Simulation summary

According to ωB97M-V/SMD//B3LYP-D4 with 12 explicit outer waters, CeF₂(H₂O)₆²⁺ (aq) (square antiprismatic, singlet) has a total IAO charge on the outer water molecules of 0.66 e.

According to HSE06 ΔSCF on r2SCAN+rVV10 geometries, a surface Ga atom (bonded to 5 O, and to N of the adsorbate; 1.6 Å below the adsorbate-free surface's top heavy atom) beside the adsorbed product of the step O-H* + ZrCp(NMe2)3 → O-Zr(C5H5)(NMe2)2* + HNMe2 on hydroxylated β-Ga2O3(010), with 5.8 terminal OH and 5.8 bridging OH per nm² (coverage 0.73 per nm²) (remark: its lab check passed, but had no case like this; its calibration, in a metal, may not carry over; the product may have lower forms) has a Ga 2p3/2 binding energy (referenced to the vacuum level of the adsorbate-free surface, calibrated to one measured line) of 1122.40 eV.

According to r2SCAN on HSE06 geometries, beryllium replacing aluminum complexed with zinc replacing aluminum in wurtzite AlN (space group P6$_{3}$mc) (charge -1, spin 1/2, about Cs symmetry, nucleus: N with 3 Al at 1.85 to 1.88 Å and 1 Zn at 1.98 Å, 3.36 Å from the atom with the most spin, mean of 2 alike) (remark: in a test radical the isotropic part was over 25% off the all-electron value) has a ¹⁴N isotropic hyperfine coupling constant of 2.72 MHz and a ¹⁴N anisotropic hyperfine constant b (A∥ = a + 2b) of 2.34 MHz.

At the r2SCAN ΔSCF level, Ga on Sb's site next to interstitial H in zinc-blende GaSb (space group F-43m) (charge -1, atom: Ga with 1 H at 1.71 Å and 3 Ga at 2.42 Å, part of the defect) (remark: such values missed their lab check, which had only other elements; one k-point can split like atoms by about 0.3 eV) shows a Ga 2p XPS chemical shift relative to the defect-free host of -1.02 eV, an initial-state Ga 2p binding-energy shift with respect to the pristine crystal of -0.95 eV and a final-state term of the Ga 2p CLS (referenced to the defect-free bulk) of -0.07 eV.